Crystal, Symmetry, System, Method, Remark, Result
Ca2LuAu7P3, I-4m2, -, PBEsol, -, theoretical E_gap 0.0 eV
silicon telluride, "P-31m, trigonal", +2.25% shear strain between [1-100] and [11-20], SCAN, -, electronic DOS in a window of about ±0.2 eV centered on the Fermi energy 0.347 states/eV per atom
In2NiCo, "P3m1, trigonal", -, PBEsol, -, magnetic moment 0.5 μB/atom
AlIn6P3As4, "R3m, rhombohedral", -, MACE-MPA-0 (machine-learned potential), -, E_f -0.1 eV/atom
copper cadmium tin sulfide, "Aem2, orthorhombic", -, PBEsol, -, cell volume per atom 21 Å3/atom
CrTi5, "Cmmm, orthorhombic", -, MACE-MPA-0 (machine-learned potential), -, bulk elastic modulus 126 GPa
Pb10Ca3Sr3, "C2, monoclinic", -, HSE06, -, theoretical E_gap 0.0 eV
C11H24Cl6Al2Te2, "P-1, triclinic", -, DD-RSH-CAM, -, theoretical minimum vertical band gap 7.058 eV
NpP, Fm-3m, -, r2SCAN, -, E_f -1.4 eV/atom
Au3AgPd4V4, "C2, monoclinic", "+1% biaxial strain in the (001) plane, other dimensions held", r2SCAN, doubtful, energy difference ΔE with respect to the unstrained lattice 2.910 meV/atom; half-trace of the in-plane stress tensor (compression negative) 2.875 GPa
RhKF6, "R-3, rhombohedral", +2% biaxial strain in the (10-10) plane, r2SCAN, -, cell volume per atom 14 Å3/atom
K3BSb2, "C2/c, monoclinic", -, PET-MAD-S 1.6 (machine-learned potential), -, lowest ω_opt(Γ) (< 0 if imaginary) 42.42 cm-1
Ti2WAl2, C2/m, at 15 GPa, HSEsol, -, cell volume per atom 14 Å3/atom
Tl2ScInSe4, "P2/m, monoclinic", -, r2SCAN, -, average distance from the In site to its 6 nearest neighbors 2.783 Å
In2GaAl2As5, I-4m2, on the lattice of In2GaAl2Sb5, PBEsol, -, theoretical E_gap 0.0 eV
IrMnZr, "Imma, orthorhombic", +1.5% biaxial strain in the (001) plane, r2SCAN, -, theoretical E_gap 0.0 eV
Ni4PtFe3, "Pmmm, orthorhombic", "+1% uniaxial strain along [100], other dimensions held", PBEsol, -, magnetic moment 1.4 μB/atom
germanium monoxide, "I4/m, tetragonal", -, rev-vdW-DF2, -, hole effective mass (harmonic mean over directions) 1.126 m_e
W2Hf2N3, "Imm2, orthorhombic", -3% biaxial strain in the (010) plane, r2SCAN, doubtful, d_max from W to its first coordination shell 2.252 Å
Ir2MnCe2, "C2/m, monoclinic", -, r2SCAN, -, theoretical E_gap 0.0 eV
Al3Ni2Cr, "P4/mmm, tetragonal", -, LDA, not the ground state, electronic DOS in a window of about ±0.4 eV centered on the Fermi energy 0.670 states/eV per atom; largest atomic spin magnetic moment 1.688 μB
Li4EuP3, "P4/mmm, tetragonal", -, PBEsol+SOC, -, electronic DOS in a window of about ±0.2 eV centered on the Fermi energy 0.662 states/eV per atom; largest atomic spin magnetic moment 6.402 μB; largest magnitude of the atomic orbital moment μL 0.382 μB
InRu4Nb3, "R-3m, rhombohedral", -, PBEsol, -, lattice parameter along the a axis 4.445 Å; c lattice constant 21.87 Å; ρ_calc 10.62 g cm⁻³; mean NN distance 2.679 Å
C6H8N3S5Re, P-1, -, r2SCAN+D3(BJ), -, cell volume per atom 14 Å3/atom
FeGe2F6, "P-1, triclinic", -2% biaxial strain in the (001) plane, r2SCAN+rVV10, -, lattice parameter along the a axis 4.917 Å; b-axis length 4.942 Å; c lattice constant 5.892 Å; ρ_calc 3.972 g cm⁻³; mean NN distance 1.885 Å; shortest Fe–neighbor distance in the first coordination shell 2.018 Å
Zr2GeC, "P63/mmc, hexagonal", on the lattice of Zr2PbC, r2SCAN, -, mean NN distance 2.548 Å; average distance from the Ge site to its 12 nearest neighbors 3.260 Å
RbCd4P2Bi, "R-3m, rhombohedral", -, r2SCAN, -, electronic DOS in a window of about ±0.2 eV centered on the Fermi energy 0.095 states/eV per atom
Al2PoTe2, "Imm2, orthorhombic", -, HSE06, -, E_f -0.5 eV/atom
MnPb2O3, "P-3m1, trigonal", -, rMS-RPBEl, doubtful: it includes the strain energy of another functional's geometry, E_f -0.9 eV/atom
Co6NiTa2V2, P3m1, -4.5% biaxial strain in the (0001) plane, HSE06, -, theoretical E_gap 0.0 eV
MnBa2SO6, "P4/mmm, tetragonal", -, r2SCAN+rVV10, not the ground state, cell volume per atom 12 Å3/atom
RuMnGdGe2, "I-4m2, tetragonal", -, mBEEF, -, magnetic moment 0.8 μB/atom